DFT results

formula  symmetry  method  formation energy from the elements [eV/atom]
GaB₂NP₂  P3m1, #156  DFT (PBEsol)  -0.48
RuMnNb₂  Fm3̄m, #225  HSE06 hybrid DFT  0.10
NbSi₄C₅  P3m1, #156  DFT (PBEsol)  -0.08
Li₂SiS₃  Imm2, #44  PET-MAD-S 1.6 (machine-learned potential)  -1.21